Calculated properties

OsSi4Sb4 (P1); DFT-r2SCAN (remark: doubtful); mean electronic relative permittivity 17.70; long-wavelength refractive index (mean over directions) 4.208